Computed values

LC-ωPBE-D3(BJ)/SMD//B3LYP-D4 gives the aqueous oxidation of the Si-C bond of Si(OH)3-CH3 (a cluster model of a low-k organosilicate) by peracetic acid (3 additional explicit water molecules, 1 M etchant, stepwise oxidation) (remark: this method missed its lab check) a Gibbs free energy of the reactant complex relative to the separated reactants at 25 °C of 17.3 kJ mol⁻¹, a Gibbs free energy of the first transition state (Si-O bond formation) relative to the separated reactants at 25 °C of 104.5 kJ mol⁻¹, a free energy ΔG of the reaction intermediate referenced to infinitely separated reactants (adduct, 25 °C) of 94.6 kJ mol⁻¹, a Gibbs energy of the second transition state relative to the separated reactants (C-O forms, Si-C breaks, O-O breaks and H transfer, 25 °C) of 180.7 kJ/mol and a Gibbs free energy of the product complex relative to the separated reactants at 25 °C of -320.5 kJ mol⁻¹.